First-principles data

rock-salt MgO, pair made of the O vacancy and Ga replacing Mg, charge +1, atom: Mg with 5 O at 2.02 to 2.08 Å, 2.2 Å from the defect
functional: r2SCAN ΔSCF
remark: such values missed their lab check, which had only other elements; the frozen core may make Mg's shifts 10 to 20% too large
core-level Mg 2p binding-energy shift (relative to the perfect crystal): 0.41 eV
initial-state part of the Mg 2p shift (relative to the perfect crystal): 0.63 eV
final-state (screening) part of the Mg 2p shift (relative to the perfect crystal): -0.22 eV